Calculations on the removal of one surface atom as H2O(g) on hydroxylated m-ZrO2(001) (7.5 bridging OH/nm²) after adsorption of 5.6 HF/nm² (in-plane supercell area: 1.07 nm2) with HSE06//r2SCAN+rVV10 (remark: not checked against measurements; a lower structure may exist; a rebuilt layer, which a real surface needn't reach; an upper bound) yield a removal energy (at the easiest site found, with any ligands taken from the surface) of 0.68 eV.
Calculations on the removal of one surface atom as GaCl3(g) on (10-10) surface of GaN, capped with one NH2 per top-layer Ga and one H per top-layer N, after uptake of 4.1 HCl per nm² (in-plane supercell area: 0.99 nm2) with rev-vdW-DF2//r2SCAN+rVV10 (remark: not checked against measurements; an upper bound) yield a removal energy (at the easiest site found, with any ligands taken from the surface) of 4.52 eV.
With rev-vdW-DF2//r2SCAN+rVV10, we obtain for the removal of one surface atom as GeO(g) on Ge(100)-(2×1), with one H on each dimer atom, after adsorbing 18.8 O per nm² (1.28 nm² cell) (remark: not checked against measurements; a rebuilt layer, which a real surface needn't reach; an upper bound) a removal energy (at the easiest site found, with any ligands taken from the surface) of 3.39 eV.
With HSE06//r2SCAN+rVV10, we obtain for the removal of one surface atom as CCl(g) on initially bare diamond(100), with symmetric dimers (2×1), after adsorbing 1.0 HCl per nm² (in-plane supercell area: 1.01 nm2) (remark: not checked against measurements; an upper bound; r2SCAN+rVV10's magnetism here may be an artefact) a removal energy (at the easiest site found, with any ligands taken from the surface) of 8.74 eV.